| Formula | Symmetry | Method | Result |
|---|---|---|---|
| La2Rh3PdIn2 | P3m1 | r2SCAN meta-GGA | shortest Rh–In bond length 2.71 Å; shortest Pd–In bond length 2.76 Å; shortest La–Rh bond length 2.97 Å |
| La2Ag2Zn15 | R-3m | r2SCAN meta-GGA | distance between nearest zinc atoms 2.59 Å; shortest Ag–Zn bond length 2.75 Å; shortest La–Ag bond length 3.13 Å |
| IrGa₃ | P4₂/mnm | r2SCAN shifted to the HSE06 gap | static refractive index n(0) 5.44; ε∞ 29.6; index of refraction at 589 nm 4.61; long-wavelength birefringence 0.881; 589 nm birefringence 1.493; photon energy at which the direct absorption coefficient reaches 1 μm⁻¹ 0.49 eV |
| AgBiCr2O8 | I-4 | r2SCAN meta-GGA | heat of formation -1.5 eV per atom |
| YMg₂Ag₃ | P4/mmm | r2SCAN meta-GGA | interband ε2 at 0.5 eV 100; interband ε2 at 0.75 eV 43; interband ε2 at 1 eV 21; interband ε2 at 1.25 eV 12; interband ε2 at 1.5 eV 10; interband ε2 at 2 eV 9.5 |
| Ru3AlSi2 | P4/mmm | r2SCAN meta-GGA | lightness (L*) 65; a* -4; CIE 1976 b* coordinate -7; CIELAB chroma 8 |
| TlHCO₂ | Pnna | r2SCAN meta-GGA | second-order elastic constant C11 20.9 GPa; second-order elastic constant C12 6.9 GPa; second-order elastic constant C13 4.3 GPa; second-order elastic constant C22 22.5 GPa; second-order elastic constant C23 16.2 GPa; second-order elastic constant C33 20.0 GPa |
| MnZnAl₂ | I4̄m2 | r2SCAN meta-GGA | logarithmic volume derivative of the magnetic moment 1.31; modulus of hydrostatic compression 97.4 GPa |
| Ba₅Mo₂O₁₀ | Cc | r2SCAN+U | second-order elastic constant C11 108 GPa; second-order elastic constant C12 49.9 GPa; second-order elastic constant C13 56.8 GPa; second-order elastic constant C22 106 GPa; second-order elastic constant C23 63.6 GPa; second-order elastic constant C33 164 GPa |
| Pd₇SnSi₂ | I4/mmm | r2SCAN meta-GGA | occupation n_4d per Pd atom 9.3; barycentre of the filled part of the Pd 4d band referenced to the Fermi energy -3.56 eV; occupation n_5s per Sn atom 1.4; barycentre of the filled part of the Sn 5s band referenced to the Fermi energy -7.98 eV; occupation n_5p per Sn atom 2.6; barycentre of the filled part of the Sn 5p band referenced to the Fermi energy -4.13 eV |
| ZrAu₂Zn₈ | Immm | r2SCAN meta-GGA | reflectance (λ = 450 nm) 62 %; reflectance (λ = 550 nm) 62 %; reflectance (λ = 633 nm) 61 %; reflectance (λ = 650 nm) 61 % |
| Co₆Sn₂B | Fm3̄m | r2SCAN meta-GGA | logarithmic volume derivative of the magnetic moment 3.39; modulus of hydrostatic compression 169 GPa |
| H₂TeCl₆ | C2/c | r2SCAN+rVV10 | shortest H–Cl bond length 1.30 Å; shortest Te–Cl bond length 2.34 Å |
| MgCu₆Al₆ | Immm | r2SCAN meta-GGA | unscreened intraband plasma energy 5.30 eV; unscreened plasma energy (minimum over polarisation directions) 5.05 eV; lowest plasmon excitation energy 15.74 eV; plasmonic FOM (−Re ε/Im ε) at 633 nm 0.25; solar absorptivity of the opaque material 29 %; visible light transmission (VLT) through a 10 nm film 15 % |
| YbPu(BO₃)₂ | R3̄ | HSE06 hybrid DFT | calculated E_gap 1.4 eV |
| VFe2Rh5 | Pbam | r2SCAN meta-GGA | atomic volume 14 Å³ per atom |
| CsFeP₂S₇ | C2 | r2SCAN+rVV10 shifted to the HSE06 gap | 589 nm index of refraction with vibration direction nearly normal to (001) 2.29; index of refraction along b at a wavelength of 589 nm 2.59; n (λ = 589 nm, E at 7° to a) 2.69 |
| LaZnAl₁₁O₁₉ | P6₃mc | r2SCAN meta-GGA | ⟨V_Bader⟩(La) 17.5 Å3; ⟨V_Bader⟩(Zn) 9.7 Å3; ⟨V_Bader⟩(Al) 3.2 Å3; ⟨V_Bader⟩(O) 12.4 Å3 |
| InZrS₂ | R3̄m | r2SCAN+rVV10 | unscreened intraband plasma energy 4.36 eV; unscreened plasma energy (minimum over polarisation directions) 2.20 eV; lowest plasmon excitation energy 2.11 eV; above-plasmon transparency window width 0.00 eV; solar absorptivity of the opaque material 49 %; visible light transmission (VLT) through a 10 nm film 49 % |
| La₂Ni₃AuSb₄ | P4̄m2 | r2SCAN meta-GGA | occupation n_5d per Au atom 9.6; barycentre of the filled part of the Au 5d band referenced to the Fermi energy -5.59 eV; occupation n_5s per Sb atom 1.6; barycentre of the filled part of the Sb 5s band referenced to the Fermi energy -10.13 eV; occupation n_5p per Sb atom 3.6; barycentre of the filled part of the Sb 5p band referenced to the Fermi energy -3.84 eV |
| Sr₂Al₃Sn | R3̄m | r2SCAN meta-GGA | Drude plasma frequency 4.60 eV; square root of the mean-square Fermi velocity 6.77 ×10⁵ m/s; resistivity–mean free path product (ρλ) 17.3 ×10⁻¹⁶ Ω m²; min. plasma freq. 4.52 eV; largest principal plasma frequency 4.64 eV; ρλ product along the best axis 17.0 ×10⁻¹⁶ Ω m² |
| CaMgCu2Si2 | P-3m1 | r2SCAN meta-GGA | unscreened intraband plasma energy 4.88 eV; unscreened plasma energy (minimum over polarisation directions) 4.42 eV; lowest plasmon excitation energy 1.87 eV; above-plasmon transparency window width 0.00 eV; solar absorptivity of the opaque material 47 %; visible light transmission (VLT) through a 10 nm film 40 % |
| MgGaAl₆ | Amm2 | r2SCAN meta-GGA | heat of formation 0.0 eV per atom |
| C₆H₁₈N₂O₆S₂Zn | C2/c | HSE06 hybrid DFT | calculated E_gap 6.3 eV |